Computed values

LaCo$_2$Ge$_2$ [I4/mmm] | DFT-r2SCAN | occupation n_5d per La atom: 2.2 | centre of gravity of the occupied La 5d states with respect to the Fermi energy: -2.74 eV | occupation n_4f per La atom: 0.2 | centre of gravity of the occupied La 4f states with respect to the Fermi energy: -1.84 eV | occupation n_3d per Co atom: 7.9 | centre of gravity of the occupied Co 3d states with respect to the Fermi energy: -1.95 eV
Ca$_5$Ta$_4$O$_{15}$ [P$\bar{3}$m1] | DFT-r2SCAN | atomic volume: 12.7 Å³ per atom
MgZr$_2$TiN [P4/mmm] | DFT-r2SCAN (remark: metallic, and in good metals electrons carry most of the heat) | bulk-to-shear modulus ratio: 1.74 | longitudinal sound velocity: 6.78 km s⁻¹ | transverse sound velocity: 3.87 km s⁻¹ | mean sound speed: 4.30 km s⁻¹ | Debye temperature θ$_D$: 496 K | κ$_{min}$: 1.2 W/mK
Li3UTe4 [P2/c] | r2SCAN+rVV10 | electron density-of-states effective mass: 9.5 mₑ | effective density of states in the conduction band at 300 K: 7.4e+20 per cm³ | energy difference from the first conduction band to the next with the same spin: 0.00 eV | m$_h$: 0.82 mₑ | hole density-of-states effective mass: 2.4 mₑ | effective valence band density of states (300 K): 9.4e+19 per cm³
Bi$_7$Ti$_4$TaO$_{21}$ [C2] | DFT-r2SCAN | average Bader volume of Bi: 17.8 Å^3 | average Bader volume of Ti: 7.1 Å^3 | average Bader volume of Ta: 9.2 Å^3 | average Bader volume of O: 12.8 Å^3
C16H19NO3 [P-1] | r2SCAN+rVV10 | nitrogen electric field gradient (V$_{zz}$): -13.1 ×10²¹ V/m² | η$_Q$(N): 0.63 | magnitude of C$_Q$(N): 6.49 MHz | highest-frequency N NQR line: 5.90 MHz
SrZnAsO [P$\bar{3}$m1] | r2SCAN shifted to the HSE06 gap | ordinary index n$_o$ at 589 nm (E ⊥ c): 3.06 | c-axis refractive index at 589 nm: 2.65
Ir$_2$VAl [P4/mmm], iridium-193 Mössbauer spectra | DFT-r2SCAN | δ(Ir) relative to metallic Ir: 0.62 mm/s
Sr$_2$AcPaO$_6$ [P2$_1$/c] | DFT-r2SCAN | average electron effective mass: 31.00 mₑ
Rb2UNp2Te6 [C2/m] | DFT-HSE06 | calculated E$_g$: 1.24 eV
Hf$_6$In$_2$Al [P$\bar{6}$2m] | DFT-r2SCAN | ρλ figure of merit along the worst transport axis: 62.9 ×10⁻¹⁶ Ω m²
Sr$_3$SnSe$_4$ [Pmm2] | r2SCAN+rVV10 shifted to the HSE06 gap | calculated blueshift of the absorption onset from the bandgap: 0.02 eV | direct optical absorption onset E$_{onset}$ at 10 μm⁻¹: 2.20 eV | absorption coefficient at 589 nm from direct transitions: 8.9 per μm | photovoltaic efficiency limit of a 0.5 μm film from direct optical transitions: 31.7 %
Zr2V3Mn [R-3m] | DFT-r2SCAN | average Bader volume of Zr: 16.2 Å^3 | average Bader volume of V: 16.2 Å^3 | average Bader volume of Mn: 19.0 Å^3
Y$_3$MgPt$_{12}$ [P4/mmm] | DFT-r2SCAN (remark: metallic, and in good metals electrons carry most of the heat) | bulk-to-shear modulus ratio: 2.55 | longitudinal sound velocity: 4.21 km s⁻¹ | transverse sound velocity: 2.13 km s⁻¹ | mean sound speed: 2.39 km s⁻¹ | Debye temperature θ$_D$: 279 K | κ$_{min}$: 0.72 W/mK
KPb$_2$NpO$_6$ [C2/m] | DFT-r2SCAN | occupation n_3p per K atom: 6.0 | normalized first moment of the occupied K 3p projected density of states about the VBM: -11.75 eV | occupation n_6s per Pb atom: 1.8 | normalized first moment of the occupied Pb 6s projected density of states about the VBM: -5.42 eV | occupation n_6p per Pb atom: 0.9 | normalized first moment of the occupied Pb 6p projected density of states about the VBM: -2.38 eV
CoB [Cmcm] | DFT-r2SCAN | real part of the dielectric function at 633 nm: 9.3 | imaginary part of the relative permittivity at 633 nm: 25
Pt3AgB [C2/m] | DFT-r2SCAN | bare Drude plasma energy: 5.40 eV | smallest eigenvalue of the unscreened plasma frequency tensor: 5.10 eV | first (lowest) plasmon energy: 22.03 eV | −ε′/ε″ (633 nm): 0.47 | solar-weighted absorptance of an optically thick sample: 36 % | luminous transmittance of a 10 nm thick film: 30 %
Ca6Cu2Sn7 [C2/m] | DFT-r2SCAN | plasma frequency ω$_p$: 3.52 eV | square root of the mean-square Fermi velocity: 6.89 ×10⁵ m/s | figure of merit ρ$_{0λ}$: 30.0 ×10⁻¹⁶ Ω m² | ω$_p$,min: 0.90 eV | largest principal plasma frequency: 4.49 eV | ρ × λ (best axis): 17.0 ×10⁻¹⁶ Ω m²
LiBaScCl6 [P-31c] | r2SCAN+rVV10 | distance between the nearest scandium and chlorine atoms: 2.49 Å | distance between the nearest lithium and chlorine atoms: 2.54 Å | distance between the nearest barium and chlorine atoms: 3.06 Å
Mg$_6$Pt$_5$Ag [P2/m] | DFT-r2SCAN | enthalpy of formation: -0.80 eV/atom
Ba$_5$Bi$_3$O [I4/mcm] | r2SCAN+rVV10 | atomic volume: 38.3 Å³ per atom
C$_{16}$H$_{12}$N$_4$O$_4$Zn [C2/c] | r2SCAN+rVV10 | incompressibility: 26 GPa
NaPH$_2$Se$_2$ [C2/m] | r2SCAN+rVV10 | hole density-of-states effective mass: 2.1 mₑ | effective valence band density of states (300 K): 7.8e+19 per cm³ | energy separation between the two highest valence bands: 0.17 eV
CuIrTe$_4$ [C2/m] | r2SCAN+rVV10 | incompressibility: 55 GPa
LiH$_2$PO$_3$ [Pna2$_1$] | DFT-r2SCAN | energy separation between the two highest valence bands: 0.00 eV
Ti$_4$SnC$_2$Se [P$\bar{6}$m2] | DFT-r2SCAN | enthalpy of formation: -1.00 eV/atom
BaAu10In2 [Fmmm] | DFT-r2SCAN | real part of the dielectric function at 633 nm: -16 | imaginary part of the relative permittivity at 633 nm: 19
LiBaPuTe3 [Cmcm] | r2SCAN+rVV10 | average electron effective mass: 21.00 mₑ
Ti$_4$Co$_7$Ge$_6$ [Im$\bar{3}$m] | DFT-r2SCAN | N_3d(E$_F$) of Ti in states/(eV·Ti atom): 0.84 | N_3d(E$_F$) of Co in states/(eV·Co atom): 0.60 | N_4s(E$_F$) of Ge in states/(eV·Ge atom): 0.012 | N_4p(E$_F$) of Ge in states/(eV·Ge atom): 0.094
ZnS [P3m1] | r2SCAN shifted to the HSE06 gap | long-wavelength index of refraction: 2.28 | high-frequency dielectric constant: 5.21 | n(589 nm): 2.37 | Δn (long-wavelength limit): 0.005 | refractive-index anisotropy at 589 nm: 0.006 | Abbe's number: 20; vs experiment: ZnS (phase not stated): refractive index = 2.356 (Ag-activated), electronic permittivity = 5.13 (single crystal, square of refractive index extrapolated to long wavelength, prism refraction); ZnS (wurtzite, P63mc): size of the birefringence = 0.004 (single crystal, at 1400 nm)
Fe$_3$P [I$\bar{4}$] | DFT-r2SCAN | occupation n_3d per Fe atom: 6.8 | centre of gravity of the occupied Fe 3d states with respect to the Fermi energy: -2.83 eV | occupation n_3p per P atom: 3.9 | centre of gravity of the occupied P 3p states with respect to the Fermi energy: -5.92 eV
CaCu$_3$Mn$_2$Ru$_2$O$_{12}$ [C2/m] | DFT-HSE06 | calculated E$_g$: 0.32 eV